DFT results

tetragonal GeNiPt5Si2 in I-4m2 was studied in vdW-DF2, where its electronic DOS in a window of about ±0.2 eV centered on the Fermi energy equals 0.324 states/eV per atom. Within BEEF-vdW, Li9NTe3 in Pm-3m is found to have a ΔHf of -0.83 eV/atom. Within r2SCAN, PbGeSi in P-3m1 (+2.4% biaxial strain in the (0001) plane) is found to have a cell volume per atom of 27.0 A^3/atom. Within r2SCAN, tetragonal Cl2CrF2K in P4/mmm (remark: not the ground state; doubtful) is found to have an electron effective mass m* of 0.88 m_e. Within r2SCAN, monoclinic KO8S2Sc in C2/m is found to have a median photon energy of the optical transitions of 12.41 eV. trigonal CaGa2Li2Y in P-3m1 was studied in HSE06, where its ΔHf equals -0.37 eV/atom. triclinic C2H7N3O2 in P-1 (-1.2% (010) biaxial strain) was studied in HSE06+D3 (remark: doubtful), where its harmonic mean of the directional hole effective masses equals 3.453 m_e. Within SevenNet-l3i5 (machine-learned potential), trigonal Co7Ni2Ru in P3m1 is found to have a c44 of 71.24 GPa, a Poisson's ratio νH in the Hill approximation of 0.328, a longitudinal wave velocity of the polycrystalline aggregate of 5.739 km/s, a polycrystalline shear wave velocity of 2.907 km/s and a θD from elastic constants of 432.2 K.